Computed values

Q: What does PBE give for a nanosheet of In6Te3SeS2 (remark: doubtful: it includes the strain energy of another functional's geometry)?
A: The ΔE_mix vs. isostructural 2D In2TeSe and 2D In2TeS is -0.909 meV atom⁻¹.